Computed values

Compound & Space group & Case & Theory & Remark & Result \\
\hline
a-C:H with 36 at.% H (modeled as C96H54) & - & one H2 molecule, bottleneck site of one cell, centred 1.46 Å from the nearest atom of the original gas-free glass, encircled by 21 C ring atoms, nearest contact hydrogen to hydrogen at 1.82 Å & r2SCAN on r2SCAN+rVV10 geometries & the same calculation in r2SCAN+rVV10 missed its lab check on average over such films; the glass is a bond-switching model & barrier to permeation (highest point of the easiest path through the glass, relative to the free gas) 0.72 eV; barrier to diffusion (highest point of the easiest path through the glass, relative to the lowest site) 0.78 eV \\
amorphous Ga2O3 & - & O atom (neighbours Ga at 1.86 Å (which has 4 O), Ga at 1.95 Å (5 O), Ga at 2.15 Å (5 O); 2.62 Å from the defect) at an O vacancy holding one H (charge 0; as H on metal; the missing O was bonded to 3 Ga; nearest metals Ga at 1.2 Å, Ga at 1.8 Å, Ga at 2.5 Å, Ga at 3.1 Å and Ga at 3.2 Å) & HSE06 on r2SCAN geometries & not checked against measurements; a learned potential made the glass; this form is never the stable one in HSE06 & isotropic ¹⁷O hyperfine coupling -46.7 MHz; principal ¹⁷O hyperfine value (smallest in size) -31.9 MHz; principal ¹⁷O hyperfine value (middle in size) -32.3 MHz; principal ¹⁷O hyperfine value (largest in size) -75.8 MHz \\
Ru(10-15): cyclo[C(CH2CH3)CH(O)CHCHCHCH]* → cyclo[C(CH2CH2)CH(O)CHCHCHCH]* + H* & - & - & harmonic transition-state theory on rev-vdW-DF2 & this method missed its lab check on barriers & log10 of the forward rate constant in s⁻¹ (200 °C) 9.3; log10 of the forward rate constant in s⁻¹ (300 °C) 9.8; log10 of the forward rate constant in s⁻¹ (400 °C) 10.2; log10 of the backward rate constant in s⁻¹ (300 °C, per site at unit coverages) 6.0 \\
alpha-quartz SiO2 & P3221, No. 154 & point defect Cd(Si), total magnetization (μB): 4 for q = +2, 3 for q = +1, metastable minimum for q = +1 & HISS & the same atoms are lower as another defect; the spin is unsure; such values missed their lab check & relaxation energy (charge +2, from the geometry of charge +1) 1.32 eV; Huang Rhys factor (charge +2, from the geometry of charge +1) 50; effective phonon energy (charge +2, along the +2/+1 configuration coordinate) 21 meV; relaxation energy (charge +1, from the geometry of charge +2) 1.44 eV; Huang Rhys factor (charge +1, from the geometry of charge +2) 46; effective phonon energy (charge +1, along the +2/+1 configuration coordinate) 25 meV \\
gaseous CrO2F & - & name: fluorodioxochromium & ωB97M-V//ωB97X-D3(BJ) & - & change in the cation's energy on relaxing from the neutral's geometry -0.38 eV; change in the anion's energy on relaxing from the neutral's geometry -0.45 eV \\
F_O in amorphous In-Zn oxide (In:Zn = 1:2) & - & fourfold oxygen site, bonds before substitution 1.92, 1.99 and 2.06 Å to Zn and 2.28 Å to In, ε_F at the CBM, ½F2 and ½O2 as references & HISS & a learned potential made the glass; not checked against measurements; one site in one model; includes a lasting rearrangement of the glass & formation energy (charge +1) -1.11 eV \\
surface decomposition of CH2C* to CHC* + H* on the Al termination of RuAl(100) & - & - & rev-vdW-DF2 & - & C-H distance in the transition state (breaking bond) 1.82 Å; magnitude of the transition state's imaginary frequency (rigid slab) 633 cm-1; net Bader charge on the adsorbate in the transition state -2.55 e; zero-point correction to the forward barrier -0.14 eV \\
bare tungsten(110) & - & (cyclopentadienyl)tris(dimethylamido)hafnium adsorbed on a full inhibitor layer of acetylacetone (enol) (bound by Hacac → C5H7O2* + ½ H2; 2.7 per nm²), less one molecule per cell,, cell footprint 1.48 nm² & r2SCAN+rVV10 & - & shortest distance from the molecule's C to the surface's W 2.15 Å; height of the precursor's Hf above the undisturbed layer's top heavy atom 1.0 Å; net Bader charge of the adsorbed molecule -1.14 e \\